Calculated properties

At the DFT-r2SCAN level, ScYF6 (Fm-3m, No. 225) shows an electron density of states mass of 9.0 m_e, an effective density of conduction states at 300 K of 6.8e+20 per cm³, a distance to the next conduction band of 0.00 eV, a hole mass of 4.7 m_e, a hole density of states mass of 19 m_e and an effective density of valence states at 300 K of 2.1e+21 per cm³. At the DFT-HSE06 level, Pu2KCl7 (Cmmm, No. 65) shows a calculated band gap of 3.5 eV. According to r²SCAN+rVV10, BiSn2As (R-3m, No. 166) has an interband ε2 (0.5 eV) of 57, an interband ε2 (0.75 eV) of 42, an interband ε2 (1 eV) of 65, an interband ε2 (1.25 eV) of 72, an interband ε2 (1.5 eV) of 39 and an interband ε2 (2 eV) of 19. According to DFT-r2SCAN, ZnRu5Zr2B2 (P4/mbm, No. 127) has a field gradient Vzz (Zr) of 5.41 ×10²¹ V/m², a field gradient's asymmetry (Zr) of 0.81, a quadrupole coupling size (Zr) of 23.0 MHz, a highest NQR line (Zr) of 6.28 MHz, a field gradient Vzz (Zn) of 0.99 ×10²¹ V/m² and a field gradient's asymmetry (Zn) of 0.00. According to DFT-r2SCAN, Dy3NSe3 (Pnma, No. 62) has an electron mass (along b) of 0.22 m_e, an electron mass (along c) of 1.0 m_e and an electron mass (along a) of 1.5 m_e. At the DFT-r2SCAN level, La2Co3PtAs4 (P-4m2) shows an electrons per atom (filled shells, La 5d) of 2.3, an electrons per atom (filled shells, La 4f) of 0.2, a band centre from the Fermi level (filled shells, La 4f) of -1.92 eV, an electrons per atom (filled shells, Co 3d) of 7.9, a band centre from the Fermi level (filled shells, Co 3d) of -1.82 eV and an electrons per atom (filled shells, Pt 5d) of 9.0. At the r²SCAN + SOC level, Mn3SiN (Cmcm, No. 63) shows an orbital moments (spins along [1 −0.31 0], N) of -0.003 μB and an orbital moments (spins along c, N) of 0.000 μB. According to DFT-r2SCAN, AlMnMg14 (Amm2, No. 38) has a site moments (Mn) of 4.22 μB and a site moments (Al) of -0.05 μB.